formula & symmetry & case & method & V(host + one C atom) − V(host) [Å³] & ΔM_tot of the cell on adding one C atom [μ_B] \\
\hline
La₂ZnO₄ & Pnma & Cᵢ center & r²SCAN & 5.4 & 0.00 \\
SrGe4O9 & P321 & interstitial C & r²SCAN & 12.0 & 0.00 \\
cobalt cyanamide (CoCN₂) & P6₃/mmc & Cᵢ center & r²SCAN & 9.2 & 0.00 \\
HgSb2 & P-3m1 & interstitial C & r2SCAN+rVV10 & 14.9 & 0.00 \\
thortveitite-type scandium digermanate & - & Cᵢ center & r²SCAN & 3.2 & 0.00 \\
Sr₃W₂O₉ & C2/c & Cᵢ center & r²SCAN & 21.3 & 2 \\
Ta₃Al₂N & P4₁32 & Cᵢ center & r²SCAN & 10.4 & 0.00 \\